[r²SCAN+U] Cu2NiF5 in Cmcm: vibrational free energy (50 K) = 43 meV/atom, vibrational free energy (100 K) = 40 meV/atom, vibrational free energy (200 K) = 25 meV/atom, vibrational free energy (298 K) = 1 meV/atom, vibrational free energy (600 K) = -114 meV/atom, vibrational free energy (1000 K) = -325 meV/atom
[r2SCAN meta-GGA] BaZnO2 in Pnma: vibrational free energy (50 K) = 45 meV/atom, vibrational free energy (100 K) = 42 meV/atom, vibrational free energy (200 K) = 26 meV/atom, vibrational free energy (298 K) = 2 meV/atom, vibrational free energy (600 K) = -114 meV/atom, vibrational free energy (1000 K) = -325 meV/atom
[r2SCAN meta-GGA] Cs₃AuGe₄ in Pmmn, no. 59: vibrational free energy (50 K) = 15 meV/atom, vibrational free energy (100 K) = 5 meV/atom, vibrational free energy (200 K) = -30 meV/atom, vibrational free energy (298 K) = -76 meV/atom, vibrational free energy (600 K) = -263 meV/atom, vibrational free energy (1000 K) = -571 meV/atom
[r2SCAN meta-GGA] Sr₂Ca₂P₂O in I4/mmm, no. 139: vibrational free energy (50 K) = 36 meV/atom, vibrational free energy (100 K) = 33 meV/atom, vibrational free energy (200 K) = 16 meV/atom, vibrational free energy (298 K) = -11 meV/atom, vibrational free energy (600 K) = -136 meV/atom, vibrational free energy (1000 K) = -361 meV/atom
[r2SCAN meta-GGA] CuInAl₄Se₈ in C2, no. 5: vibrational free energy (50 K) = 35 meV/atom, vibrational free energy (100 K) = 30 meV/atom, vibrational free energy (200 K) = 11 meV/atom, vibrational free energy (298 K) = -19 meV/atom, vibrational free energy (600 K) = -153 meV/atom, vibrational free energy (1000 K) = -388 meV/atom
[r2SCAN meta-GGA] TeSO4 in Cc: vibrational free energy (50 K) = 72 meV/atom, vibrational free energy (100 K) = 69 meV/atom, vibrational free energy (200 K) = 57 meV/atom, vibrational free energy (298 K) = 38 meV/atom, vibrational free energy (600 K) = -55 meV/atom, vibrational free energy (1000 K) = -234 meV/atom
[r2SCAN meta-GGA] YPt₂In in P6₃/mmc, no. 194: vibrational free energy (50 K) = 20 meV/atom, vibrational free energy (100 K) = 13 meV/atom, vibrational free energy (200 K) = -14 meV/atom, vibrational free energy (298 K) = -52 meV/atom, vibrational free energy (600 K) = -216 meV/atom, vibrational free energy (1000 K) = -492 meV/atom
[r2SCAN meta-GGA] NbFeSb in F-43m: vibrational free energy (50 K) = 38 meV/atom, vibrational free energy (100 K) = 36 meV/atom, vibrational free energy (200 K) = 22 meV/atom, vibrational free energy (298 K) = -3 meV/atom, vibrational free energy (600 K) = -119 meV/atom, vibrational free energy (1000 K) = -333 meV/atom
[r2SCAN meta-GGA] Y2Se2S in Cmcm: vibrational free energy (50 K) = 29 meV/atom, vibrational free energy (100 K) = 24 meV/atom, vibrational free energy (200 K) = 4 meV/atom, vibrational free energy (298 K) = -28 meV/atom, vibrational free energy (600 K) = -167 meV/atom, vibrational free energy (1000 K) = -412 meV/atom
[r2SCAN meta-GGA] K2RhF6 in P-3m1: vibrational free energy (50 K) = 44 meV/atom, vibrational free energy (100 K) = 40 meV/atom, vibrational free energy (200 K) = 24 meV/atom, vibrational free energy (298 K) = -2 meV/atom, vibrational free energy (600 K) = -123 meV/atom, vibrational free energy (1000 K) = -340 meV/atom
[r2SCAN meta-GGA] Mg₂VO₃(PO₄) in Cm, no. 8: vibrational free energy (50 K) = 86 meV/atom, vibrational free energy (100 K) = 85 meV/atom, vibrational free energy (200 K) = 78 meV/atom, vibrational free energy (298 K) = 64 meV/atom, vibrational free energy (600 K) = -9 meV/atom, vibrational free energy (1000 K) = -158 meV/atom
[r²SCAN+rVV10] NaAlTe₂ in I4/mcm, no. 140: vibrational free energy (50 K) = 25 meV/atom, vibrational free energy (100 K) = 18 meV/atom, vibrational free energy (200 K) = -9 meV/atom, vibrational free energy (298 K) = -46 meV/atom, vibrational free energy (600 K) = -205 meV/atom, vibrational free energy (1000 K) = -475 meV/atom
[r2SCAN meta-GGA] CdP2 in Pna21: vibrational free energy (50 K) = 43 meV/atom, vibrational free energy (100 K) = 39 meV/atom, vibrational free energy (200 K) = 23 meV/atom, vibrational free energy (298 K) = -3 meV/atom, vibrational free energy (600 K) = -124 meV/atom, vibrational free energy (1000 K) = -341 meV/atom
[r2SCAN meta-GGA] BaGd₂PdO₅ in P4/mbm, no. 127: vibrational free energy (50 K) = 50 meV/atom, vibrational free energy (100 K) = 47 meV/atom, vibrational free energy (200 K) = 34 meV/atom, vibrational free energy (298 K) = 11 meV/atom, vibrational free energy (600 K) = -98 meV/atom, vibrational free energy (1000 K) = -300 meV/atom
[r²SCAN+U] Na₂CoGeO₄ in Pmn2₁, no. 31: vibrational free energy (50 K) = 63 meV/atom, vibrational free energy (100 K) = 61 meV/atom, vibrational free energy (200 K) = 51 meV/atom, vibrational free energy (298 K) = 34 meV/atom, vibrational free energy (600 K) = -58 meV/atom, vibrational free energy (1000 K) = -234 meV/atom
[r2SCAN meta-GGA] NaC2O2 in P21/c: vibrational free energy (50 K) = 109 meV/atom, vibrational free energy (100 K) = 107 meV/atom, vibrational free energy (200 K) = 98 meV/atom, vibrational free energy (298 K) = 83 meV/atom, vibrational free energy (600 K) = 6 meV/atom, vibrational free energy (1000 K) = -143 meV/atom
[r²SCAN+U] kagome-staircase nickel orthovanadate: vibrational free energy (50 K) = 73 meV/atom, vibrational free energy (100 K) = 72 meV/atom, vibrational free energy (200 K) = 65 meV/atom, vibrational free energy (298 K) = 51 meV/atom, vibrational free energy (600 K) = -27 meV/atom, vibrational free energy (1000 K) = -185 meV/atom
[r2SCAN meta-GGA] Cu2Nb8O21 in C2/m: vibrational free energy (50 K) = 70 meV/atom, vibrational free energy (100 K) = 69 meV/atom, vibrational free energy (200 K) = 61 meV/atom, vibrational free energy (298 K) = 45 meV/atom, vibrational free energy (600 K) = -37 meV/atom, vibrational free energy (1000 K) = -201 meV/atom
[r2SCAN meta-GGA] LaIrP in I4₁md, no. 109: vibrational free energy (50 K) = 27 meV/atom, vibrational free energy (100 K) = 22 meV/atom, vibrational free energy (200 K) = -1 meV/atom, vibrational free energy (298 K) = -35 meV/atom, vibrational free energy (600 K) = -183 meV/atom, vibrational free energy (1000 K) = -438 meV/atom
[r2SCAN meta-GGA] Tm₂Cu₂O₅ in Pna2₁, no. 33: vibrational free energy (50 K) = 58 meV/atom, vibrational free energy (100 K) = 56 meV/atom, vibrational free energy (200 K) = 45 meV/atom, vibrational free energy (298 K) = 26 meV/atom, vibrational free energy (600 K) = -70 meV/atom, vibrational free energy (1000 K) = -254 meV/atom
[r2SCAN meta-GGA] Na3Mg2P5O16 in P2/c: vibrational free energy (50 K) = 91 meV/atom, vibrational free energy (100 K) = 90 meV/atom, vibrational free energy (200 K) = 82 meV/atom, vibrational free energy (298 K) = 68 meV/atom, vibrational free energy (600 K) = -7 meV/atom, vibrational free energy (1000 K) = -157 meV/atom
[r²SCAN+rVV10] NiPS₄ in P1̄, no. 2: vibrational free energy (50 K) = 49 meV/atom, vibrational free energy (100 K) = 45 meV/atom, vibrational free energy (200 K) = 28 meV/atom, vibrational free energy (298 K) = 3 meV/atom, vibrational free energy (600 K) = -114 meV/atom, vibrational free energy (1000 K) = -326 meV/atom
[r2SCAN meta-GGA] Pb₂UTeO₈ in P2₁/c, no. 14: vibrational free energy (50 K) = 57 meV/atom, vibrational free energy (100 K) = 54 meV/atom, vibrational free energy (200 K) = 41 meV/atom, vibrational free energy (298 K) = 19 meV/atom, vibrational free energy (600 K) = -86 meV/atom, vibrational free energy (1000 K) = -281 meV/atom
[r²SCAN+U] Ba3Hf2VO9 in C2/m: vibrational free energy (50 K) = 55 meV/atom, vibrational free energy (100 K) = 52 meV/atom, vibrational free energy (200 K) = 41 meV/atom, vibrational free energy (298 K) = 20 meV/atom, vibrational free energy (600 K) = -81 meV/atom, vibrational free energy (1000 K) = -271 meV/atom